[harmonic transition-state theory on r2SCAN+rVV10//rev-vdW-DF2] loss of one O atom from adsorbed HCHO to the Mo(110) surface, leaving CH₂* and O*, at a N(CH₃)₂ precoverage of 4.5 per nm², A = 1.12 nm² (remark: the same calculation in rev-vdW-DF2 missed its lab check on clean surfaces' barriers; the layer rearranges into a higher form than its reference, and a lower one may exist; any barrier to entering the layer is left out): log10 of the reaction probability per collision from the gas (300 °C, if the layer doesn't block it) = 0.0
[harmonic transition-state theory on RPBE//rev-vdW-DF2] loss of one H atom from adsorbed CH₃CH₂I to the Ru(0001) surface, leaving CH₂CH₂I* and H*, at a CH₂CHCH₂ precoverage of 2.9 per nm², A = 1.02 nm² (remark: any barrier to entering the layer is left out): log10 of the reaction probability per collision from the gas (300 °C, if the layer doesn't block it) = -16.6
[harmonic transition-state theory on rev-vdW-DF2] N₂H₄* → 2 NH₂* on acac-precovered Ir(111) (1.9 acac/nm²), 1.61 nm² cell, acac: acetylacetonate (remark: this method missed its lab check on clean surfaces' barriers; any barrier to entering the layer is left out): log10 of the reaction probability per collision from the gas (300 °C, if the layer doesn't block it) = 0.0
[harmonic transition-state theory on RPBE//rev-vdW-DF2] the reaction Rh(EtCp)(cod)* → Rh(cod)* + (EtCp)* on Rh(211) precovered with 7.9 O per nm², 1.78 nm² cell, cod: 1,5-cyclooctadiene (remark: any barrier to entering the layer is left out; may be too fast, as any rise to the separated fragments isn't counted): log10 of the reaction probability per collision from the gas (300 °C, if the layer doesn't block it) = -20.5